Computed values

At the AFQMC level, AuSe [C2/m] (using the r²SCAN-relaxed structure) shows a cohesive energy of 3.10 eV per atom.